Calculated properties

Bi2GeWO8 (space group #82) by r2SCAN => computed lowest direct bandgap 2.69 eV
HgPdCl6 (space group #148) by HSE06 => computed lowest direct bandgap 1.98 eV
Rb2AgInF6 (space group #225) by HSE06 => computed lowest direct bandgap 3.90 eV, density 4.60 g/cm³, decomposition energy ΔE_d (compound minus competing phases) -15 meV per atom
Rb2CdGe4 (space group #44) by HSE06 => computed lowest direct bandgap 1.91 eV
h-BaTiO3 by HSE06 => computed lowest direct bandgap 3.32 eV [measured: BaTiO3 (P4mm): smallest direct gap = 3.05 eV (298 K, optical absorption)]
SnBrF (space group #4) by HSE06 => computed lowest direct bandgap 3.71 eV
Cu3I2Cl (space group #44) by HSE06 => computed lowest direct bandgap 2.47 eV
defect chalcopyrite ZnAl2Te4 by HSE06 => computed lowest direct bandgap 2.53 eV